DFT results

| crystal | space group | method | result |
|---|---|---|---|
| Cl1 F1 Na2 | P4/nmm | DFT-r2SCAN | avg. Bader vol. (Na) 8.9 Å^3; avg. Bader vol. (Cl) 37.9 Å^3; avg. Bader vol. (F) 16.5 Å^3 |
| Co1 Cs2 F6 | Fm3̄m | r2SCAN+U | avg. Bader vol. (Cs) 34.6 Å^3; avg. Bader vol. (Co) 6.1 Å^3; avg. Bader vol. (F) 15.2 Å^3 |
| CoAl2O4 | P3m1 | r2SCAN+U | avg. Bader vol. (Co) 10.3 Å^3; avg. Bader vol. (Al) 3.2 Å^3; avg. Bader vol. (O) 12.5 Å^3 |
| C2 Cl10 Sc7 | C2/m | DFT-r2SCAN | avg. Bader vol. (Sc) 10.3 Å^3; avg. Bader vol. (C) 18.4 Å^3; avg. Bader vol. (Cl) 27.8 Å^3 |
| La2 N1 P1 | P2/c | DFT-r2SCAN | avg. Bader vol. (La) 22.8 Å^3; avg. Bader vol. (P) 32.8 Å^3; avg. Bader vol. (N) 19.8 Å^3 |
| C₁₂H₂₀Ge₂O₂ | P2₁/c | r2SCAN+rVV10 | avg. Bader vol. (Ge) 12.2 Å^3; avg. Bader vol. (H) 7.1 Å^3; avg. Bader vol. (C) 12.1 Å^3; avg. Bader vol. (O) 17.5 Å^3 |
| Sn2 Zn4 Zr3 | C2/m | DFT-r2SCAN | avg. Bader vol. (Zr) 16.4 Å^3; avg. Bader vol. (Zn) 16.8 Å^3; avg. Bader vol. (Sn) 26.3 Å^3 |
| Au2 Cu2 Ti3 | I4/mmm | DFT-r2SCAN | avg. Bader vol. (Ti) 11.8 Å^3; avg. Bader vol. (Cu) 14.0 Å^3; avg. Bader vol. (Au) 21.5 Å^3 |
| Cl12 Mo1 Se2 | Fdd2 | r2SCAN+U+rVV10 | avg. Bader vol. (Mo) 12.4 Å^3; avg. Bader vol. (Se) 14.4 Å^3; avg. Bader vol. (Cl) 28.5 Å^3 |
| Au1 Cu3 | Pmmn | DFT-r2SCAN | avg. Bader vol. (Cu) 11.3 Å^3; avg. Bader vol. (Au) 18.2 Å^3 |
| S1 Se2 Zr1 | P2₁/m | r2SCAN+rVV10 | avg. Bader vol. (Zr) 12.9 Å^3; avg. Bader vol. (Se) 27.1 Å^3; avg. Bader vol. (S) 24.9 Å^3 |
| Gd4 O19 Ru6 | I23 | DFT-r2SCAN | avg. Bader vol. (Gd) 14.6 Å^3; avg. Bader vol. (Ru) 9.7 Å^3; avg. Bader vol. (O) 11.7 Å^3 |
| La3 Ni2 Rh1 Sn3 | P6̄2m | DFT-r2SCAN | avg. Bader vol. (La) 22.3 Å^3; avg. Bader vol. (Ni) 20.0 Å^3; avg. Bader vol. (Rh) 21.1 Å^3; avg. Bader vol. (Sn) 24.8 Å^3 |
| ordered Ba₀.₅Sr₀.₅SbAs | Pm | r2SCAN+rVV10 | avg. Bader vol. (Ba) 27.7 Å^3; avg. Bader vol. (Sr) 19.9 Å^3; avg. Bader vol. (Sb) 36.4 Å^3; avg. Bader vol. (As) 31.0 Å^3 |
| Ge3 Ir4 La2 Y1 | P4̄m2 | DFT-r2SCAN | avg. Bader vol. (La) 20.8 Å^3; avg. Bader vol. (Y) 14.4 Å^3; avg. Bader vol. (Ir) 23.5 Å^3; avg. Bader vol. (Ge) 16.5 Å^3 |
| Ge1 Li4 O6 Pt1 | C2 | DFT-r2SCAN | avg. Bader vol. (Li) 2.9 Å^3; avg. Bader vol. (Pt) 12.3 Å^3; avg. Bader vol. (Ge) 6.1 Å^3; avg. Bader vol. (O) 12.6 Å^3 |
| Ga3 Mg1 Zn2 | R3̄m | DFT-r2SCAN | avg. Bader vol. (Mg) 6.8 Å^3; avg. Bader vol. (Zn) 15.6 Å^3; avg. Bader vol. (Ga) 22.1 Å^3 |
| C₂₆H₁₉N₃O₆ | C2 | r2SCAN+rVV10 | avg. Bader vol. (C) 9.6 Å^3; avg. Bader vol. (H) 5.9 Å^3; avg. Bader vol. (O) 17.9 Å^3; avg. Bader vol. (N) 13.5 Å^3 |
| C₆H₈AgIN₂ | P1̄ | r2SCAN+rVV10 | avg. Bader vol. (Ag) 21.5 Å^3; avg. Bader vol. (C) 9.9 Å^3; avg. Bader vol. (N) 14.6 Å^3; avg. Bader vol. (H) 6.3 Å^3; avg. Bader vol. (I) 45.9 Å^3 |
| ordered Ba₀.₅Ca₀.₅Mg | P4/mmm | DFT-r2SCAN | avg. Bader vol. (Ba) 36.0 Å^3; avg. Bader vol. (Ca) 19.0 Å^3; avg. Bader vol. (Mg) 45.2 Å^3 |
| O3 Sr1 Zr1 | C2/m | DFT-r2SCAN | avg. Bader vol. (Sr) 17.9 Å^3; avg. Bader vol. (Zr) 10.7 Å^3; avg. Bader vol. (O) 16.0 Å^3 |
| Cu1 La1 Se2 Sr1 Te1 | Cmcm | r2SCAN+rVV10 | avg. Bader vol. (Sr) 20.4 Å^3; avg. Bader vol. (La) 22.0 Å^3; avg. Bader vol. (Cu) 15.6 Å^3; avg. Bader vol. (Te) 41.2 Å^3; avg. Bader vol. (Se) 36.6 Å^3 |
| Ac2 Bi1 Li1 S5 | Cmc2₁ | DFT-r2SCAN | avg. Bader vol. (Li) 3.5 Å^3; avg. Bader vol. (Bi) 21.9 Å^3; avg. Bader vol. (Ac) 24.1 Å^3; avg. Bader vol. (S) 29.3 Å^3 |
| Ag5 In2 Sn2 | P1̄ | DFT-r2SCAN | avg. Bader vol. (Ag) 19.5 Å^3; avg. Bader vol. (In) 21.4 Å^3; avg. Bader vol. (Sn) 23.6 Å^3 |
| Cu1 In3 Pd4 | P4/mmm | DFT-r2SCAN | avg. Bader vol. (Pd) 17.8 Å^3; avg. Bader vol. (Cu) 12.0 Å^3; avg. Bader vol. (In) 15.8 Å^3 |
| Ca1 Cr1 O4 | Cmcm | DFT-r2SCAN | avg. Bader vol. (Ca) 11.9 Å^3; avg. Bader vol. (Cr) 6.9 Å^3; avg. Bader vol. (O) 15.8 Å^3 |
| Ga2 Ge1 Sr8 | C2/m | DFT-r2SCAN | avg. Bader vol. (Sr) 28.0 Å^3; avg. Bader vol. (Ga) 64.0 Å^3; avg. Bader vol. (Ge) 64.8 Å^3 |
| C₁₆H₁₃BrFN₃O₂S | P1̄ | r2SCAN+rVV10 | avg. Bader vol. (F) 15.9 Å^3 |
| C₁₂H₂₀ClN₅ | P1̄ | r2SCAN+rVV10 | avg. Bader vol. (C) 7.6 Å^3; avg. Bader vol. (H) 6.6 Å^3; avg. Bader vol. (N) 13.5 Å^3; avg. Bader vol. (Cl) 27.5 Å^3 |
| Co3Cr4(PO4)6 | P-1 | r2SCAN+U | avg. Bader vol. (Co) 10.3 Å^3; avg. Bader vol. (Cr) 7.8 Å^3; avg. Bader vol. (P) 2.7 Å^3; avg. Bader vol. (O) 13.3 Å^3 |
| Hf4CoP | P4/mcc | DFT-r2SCAN | avg. Bader vol. (Hf) 17.2 Å^3; avg. Bader vol. (Co) 18.1 Å^3; avg. Bader vol. (P) 19.8 Å^3 |
| N1 Se1 Sn2 Sr6 | Fm3̄m | r2SCAN+rVV10 | avg. Bader vol. (Sr) 22.1 Å^3; avg. Bader vol. (Sn) 69.3 Å^3; avg. Bader vol. (N) 20.3 Å^3; avg. Bader vol. (Se) 36.1 Å^3 |